Calculated properties

formula	case	functional	remark	length of the Ir–H bond [Å]	minimum bond distance r_min(Ir–Ir) [Å]	maximum bond distance r_max(Ir–Ir) [Å]	distance from surface Ir to the bonded Si atom of the adsorbate [Å]
bare Ir(111)	surface Ir atom (bonded to H and 9 Ir, and to Si of the adsorbate; 0.2 Å above the adsorbate-free surface's top heavy atom; one of 3 alike) beside reacted SiH3(NMe2) (split into C2H6NSi (on Ir) and 3 × H (on Ir)), coverage 0.98 per nm²	r2SCAN+rVV10	other products may be lower	1.59	2.66	2.89	2.31